Crystal  Space group  Case  Method  Remark  E_f [eV per atom]
ScInGa2O6  Cm  -  DFT-PBE  -  -2.11
YScO3  P2/m  -  SevenNet-0 (machine-learned potential)  -  -3.48
Li2TaNbO6  R3  -  DFT (r2SCAN)  doubtful: it includes the strain energy of another functional's geometry  -2.92
NaLiAu2Se2  P4mm  -  DFT-PBEsol  -  -0.44
Hf3Mo2Ga3  P6_3/mcm  -  PET-OMat-S (machine-learned potential)  -  -0.39
Mg6S5Te  P3m1  -  SevenNet-l3i5 (machine-learned potential)  -  -1.30
Pd8Ge3Si5  Cm  -  DFT-PBEsol  -  -0.57
Hf2ZrO6  Immm  -  DFT (r2SCAN)  -  -3.81
W2MoSi6  C222  -  optB86b-vdW  doubtful: it includes the strain energy of another functional's geometry  -0.32
Nb3WO8  Cmmm  -  optB88-vdW  doubtful: it includes the strain energy of another functional's geometry  -2.68
Mn2Rh3Ni3  P-4m2  -  MACE-MPA-0 (machine-learned potential)  -  -0.13
Zr3V2N5  Immm  -  DFT-PBEsol  -  -1.55
VPtSe2Te2  P2/m  -  DFT-PBE  doubtful: it includes the strain energy of another functional's geometry  -0.33
Cd6S3Se2Te  P4/mmm  -  DFT-PBE  -  -0.41
Au3AsSe4  I-42m  -  DFT (r2SCAN)  doubtful: it includes the strain energy of another functional's geometry  0.08
In3AlAs4  Cm  Cm order with 46% unlike pairs  DFT-PBE  -  -0.29